Task: estimate the PBEsol+D3(BJ) result for Zn2GaAl3O8 [Cm] (remark: doubtful).
Answer: hole eff. mass (directional harmonic avg.) 1.541 m₀

Task: estimate the mBJ result for ordered Cd₀.₅Zn₀.₅Al₂O₄ [No. 216].
Answer: electron effective mass 0.40 m₀